First-principles data

Crystal & Case & Functional & Closest bismuth–antimony distance, charge state +2 [angstrom] & Displacement of Bi from the lattice site in charge state +2 [angstrom] \\
\hline
B3 AlSb & Bi on Al's site & DD-RSH-CAM & 2.89 & 0.12 \\